Computed values

rock salt cadmium monosulfide (No. 225) (under uniaxial strain of -1% in the [111] direction) was studied in MACE-MPA-0 (machine-learned potential), where its E_strain equals 0.513 meV/atom and its stress along the uniaxial loading direction (positive for tension) equals -0.786 GPa.

TiSiO4 (I-4) (-1.5% biaxial strain in the (001) plane) was studied in MS-B86bl, where its E_strain equals 1.685 meV/atom and its average in-plane normal stress (+ tensile, − compressive) equals -0.491 GPa.

MgTe (magnesium telluride) (No. 216) (under uniaxial strain of +1.2% in the [110] direction) was studied in vdW-DF, where its E_strain equals 0.624 meV/atom and its stress along the uniaxial loading direction (positive for tension) equals 0.432 GPa.

Within SevenNet-l3i5 (machine-learned potential), PtNi (No. 166) ((11-20) in-plane biaxial strain of -0.5%) is found to have an E_strain of 0.726 meV/atom and an average in-plane normal stress (+ tensile, − compressive) of -1.725 GPa.

Within WC, ordered InAs0.8Sb0.2 (No. 119) (+2.4% [001] uniaxial strain, lateral dimensions fixed) is found to have an E_strain of 3.903 meV/atom and a stress along the uniaxial loading direction (positive for tension) of 1.718 GPa.

Within SevenNet-l3i5 (machine-learned potential), CsKBe2Br6 (No. 8) ((100) in-plane biaxial strain of -0.75%) is found to have an E_strain of 0.286 meV/atom and an average in-plane normal stress (+ tensile, − compressive) of -0.177 GPa.

Ba2SrCaS4 (P2/m) (+2.25% uniaxial strain along [100], other dimensions held) was studied in DFT (PBEsol), where its E_strain equals 3.684 meV/atom and its stress along the uniaxial loading direction (positive for tension) equals 1.837 GPa.

Within DFT-LDA, rock-salt NaBr (Fm-3m) (+1.12% shear strain between [110] and [001]) is found to have an E_strain of 0.104 meV/atom and a shear stress τ of 0.121 GPa.

Within MACE-MPA-0 (machine-learned potential), MgHfPtZn (No. 216) ((001) in-plane biaxial strain of +1.5%) is found to have an E_strain of 3.537 meV/atom and an average in-plane normal stress (+ tensile, − compressive) of 2.205 GPa.

ZnInAlS4 (No. 82) ((100) in-plane biaxial strain of +1.5%) was studied in DFT (PBEsol), where its E_strain equals 1.813 meV/atom and its average in-plane normal stress (+ tensile, − compressive) equals 0.857 GPa.

Within rVV10, inverse perovskite Ti3InN (+2% biaxial (001) strain at constant perpendicular cell length) is found to have an E_strain of 8.982 meV/atom and an average in-plane normal stress (+ tensile, − compressive) of 5.432 GPa.

Within r2SCAN+rVV10, TiS3 (titanium trisulphide) (No. 63) ((010) in-plane biaxial strain of -1.5%) is found to have an E_strain of 4.407 meV/atom and an average in-plane normal stress (+ tensile, − compressive) of -2.573 GPa.

spinel MgV2O4 (No. 227) (+1.6% [001] uniaxial strain, lateral dimensions fixed) was studied in SevenNet-0 (machine-learned potential) (remark: not the ground state), where its E_strain equals 1.137 meV/atom and its stress along the uniaxial loading direction (positive for tension) equals 2.035 GPa.

Within r2SCAN meta-GGA, ordered AlP0.5As0.5 (No. 160) (+2.25% biaxial (0001) strain at constant perpendicular cell length) is found to have an E_strain of 13.52 meV/atom and an average in-plane normal stress (+ tensile, − compressive) of 4.256 GPa.

Within HSE06 hybrid DFT, YbHgSn (No. 186) ((0001) in-plane biaxial strain of -1%) is found to have an E_strain of 2.217 meV/atom and an average in-plane normal stress (+ tensile, − compressive) of -1.365 GPa.

Hf4IrAu (P4/mmm) (+2% uniaxial strain along [001]) was studied in PET-OMat-S (machine-learned potential), where its E_strain equals 2.341 meV/atom and its stress along the uniaxial loading direction (positive for tension) equals 1.856 GPa.